First-principles data

- Rb₂Zr(PO₄)₂ in P3̄: r²SCAN average volume per atom 17.3 A^3/atom
- CaZr2Rh3 in P4/mmm: r²SCAN number of 4d electrons per zirconium atom in filled states 2.9, occupied Zr 4d band center relative to the Fermi level -3.14 eV, number of 4d electrons per rhodium atom in filled states 8.4, occupied Rh 4d band center relative to the Fermi level -2.87 eV